hexagonal boron nitride, magnesium–nitrogen complex (Mg_B–N_B), defect charge +1, point-group symmetry C1, measured lattice constants by RPBE => minimum N-N bond distance at the defect site 1.282 Å
rhombohedral LaAlO3 in R-3c, N on O's site next to N on O's site, charge 0, C1 symmetry by DFT-r2SCAN => N–N bond length at the defect 1.653 Å, total spin magnetic moment 0 Bohr magnetons